Calculated properties

* K2AgP (space group No. 63): PBEsol, with HSE06's band energies acoustic phonons' share of the electrons' resistance, to the nearest 5% 0.00 %, momentum relaxation time of electrons 15 fs, electron mobility from full matrix elements, along the best axis 120 cm²/(V s), size of the Seebeck coefficient with 10¹⁸ electrons per cm³, by that model 390 μV/K, electrons' density-of-states mass on HSE06's bands 0.49 mₑ, weighted electron mobility, the mobility times the density-of-states mass to the power 3/2 24 cm²/(V s)
* HfZr2N3 (space group No. 164): the Boltzmann equation for a metal (on r2SCAN's electron-phonon coupling, with PBEsol's spin-orbit correction) mean free path of electrons at 300 K in r2SCAN, with any correction for spin-orbit coupling 4.5 nm, phonon-limited resistivity at 300 K in r2SCAN, with any correction for spin-orbit coupling 17.33 μΩ cm, resistivity at 300 K of a square wire 8 nm wide in r2SCAN, with any correction for spin-orbit coupling 25.7 μΩ cm, Drude lifetime of the electrons at 300 K in r2SCAN, with any correction for spin-orbit coupling 4.3 fs, ratio of the highest to the lowest resistivity by direction in r2SCAN, with any correction for spin-orbit coupling 1.07, phonon-limited resistivity at 300 K along the best direction in r2SCAN, with any correction for spin-orbit coupling 16.94 μΩ cm
* Ba4P2O (space group Cmce): r2SCAN+rVV10 density 4.73 g/cm³, energy above competing phases -14 meV/atom, cohesive energy 4.41 eV/atom
* K2LiGaF6 (space group No. 225), temperature: 300: Boltzmann equation in PET-MAD, on a structure that the potential relaxed and DFT didn't mean lattice thermal conductivity at 300 K by the Boltzmann equation in a learned potential 2.43 W/(m K), lattice thermal conductivity in its best direction at 300 K by the Boltzmann equation in a learned potential 2.43 W/(m K), lattice thermal conductivity in its worst direction at 300 K by the Boltzmann equation in a learned potential 2.43 W/(m K), ratio of the best direction's lattice thermal conductivity to the worst's at 300 K by the Boltzmann equation in a learned potential 1.00, mean lattice thermal conductivity with one isotope of each element at 300 K by the Boltzmann equation in a learned potential 2.43 W/(m K), mean width of the phonons, as a share of their frequency, at 300 K by the Boltzmann equation in a learned potential 4.75 %
* α-quartz silicon dioxide (space group No. 154): r²SCAN formation energy -3.02 eV per atom [experiment: formation enthalpy = -910.7 kJ/mol (alpha quartz, single crystal, 298.15 K)]
* BaGa2I6 (space group No. 146): r2SCAN+rVV10 density 4.41 g/cm³, energy above competing phases 5 meV/atom, cohesive energy 2.92 eV/atom
* Ti4VGe3 (space group No. 140): r²SCAN formation energy -0.69 eV per atom
* W4Mo5 (space group No. 139): r²SCAN density 14.24 g/cm³, energy above competing phases 10 meV/atom, cohesive energy 6.67 eV/atom, states at Fermi level 0.44 per eV per atom
* Mn12Os17 (space group I-43m): r²SCAN shear modulus 90 GPa, Young's modulus 240 GPa
* RbGd2CuS4 (space group Cmcm): r²SCAN net magnetic moment 0.00 μB per atom
* Ba3ZnO4 (space group No. 167): r²SCAN density 6.03 g/cm³, energy above competing phases 27 meV/atom, cohesive energy 4.87 eV/atom
* strontium diazide (space group No. 70): r²SCAN volume 14.9 Å³ per atom
* ZnNiGe2O6 (space group C2/c): r2SCAN+U formation energy -1.75 eV per atom
* Sc2Ti2O7 (space group No. 12): r2SCAN with the gap of HSE06, with independent particles highest principal long-wave refractive index 2.03, energy of the single oscillator that stands for its dispersion 8.6 eV
* BaW2O4(PO4)2 (space group No. 14): r²SCAN lattice thermal conductivity in its best direction at 300 K by the Boltzmann equation in r2SCAN 4.50 W/(m K)
* Mg13Ir3 (space group No. 167): r2SCAN, for the best-conducting or the mean polarisation energy of the lowest plasmon for the best-conducting or the mean polarisation 13.02 eV
* Nb5Se8 (space group No. 12): r2SCAN+rVV10 shear modulus 39 GPa, Young's modulus 96 GPa
* MnPd3Ge2 (space group No. 26): r²SCAN volume 15.2 Å³ per atom
* silver hexachlororhenate(IV) (space group No. 148), (10-17) facet: r2SCAN+rVV10 surface energy 0.25 J/m²
* La3AlSi2 (space group No. 63): r2SCAN+rVV10 formation energy -0.72 eV per atom
* Hg2Cd2ZnTe5 (space group No. 5): r2SCAN+rVV10 formation energy -0.37 eV per atom
* Hf2O (space group Pnnm): G0W0 from r2SCAN lifetime of electrons at 2 eV by G0W0 7.7 fs, inelastic mean free path of electrons at 2 eV by G0W0 3.6 nm, inelastic mean free path of electrons at 5 eV by G0W0 0.7 nm, lifetime of holes at 2 eV by G0W0 3.5 fs, inelastic mean free path of holes at 2 eV by G0W0 1.0 nm
* Sr2CaSn5 (space group No. 63): r²SCAN volume 30.5 Å³ per atom
* TiNb5C6 (space group C2/m): r²SCAN bulk modulus 304 GPa
* Ca3Rh2Bi3 (space group No. 63): r2SCAN, for the best-conducting or the mean polarisation (remark: above a zero of ε1 at 1.55 eV that is too damped to count) energy of the lowest plasmon for the best-conducting or the mean polarisation 12.46 eV
* Mg3ZnS4 (space group No. 215), temperature: 300, grain: 20, mass of: Mg, mass: 65.4: Boltzmann equation in r2SCAN, with Mg's mass set to 65.4 mean lattice thermal conductivity in grains of 20 nm at 300 K by the Boltzmann equation in r2SCAN, with one element's mass changed 4.36 W/(m K)
* ScInO3 (space group P63cm): r2SCAN, from the elastic constants longitudinal sound speed of a polycrystal 6.69 km/s, shear sound speed of a polycrystal 3.16 km/s, Debye temperature from the elastic constants 450 K
* bismuth arsenide (space group No. 160): r2SCAN+D4 formation energy -0.04 eV per atom
* RaZnBi2 (space group No. 139): r2SCAN+rVV10 net magnetic moment 0.00 μB per atom
* Mg2CdTe3 (space group Cc): HSE computed least direct gap 2.64 eV, computed band gap with spin-orbit coupling 2.36 eV, density 4.39 g/cm³, energy above competing phases 3 meV/atom
* Sc2GeTe(10-14) surface (space group No. 166): r2SCAN+rVV10 surface energy 0.82 J/m²
* PrLuSe3 (space group Cmcm): r²SCAN formation energy -2.16 eV per atom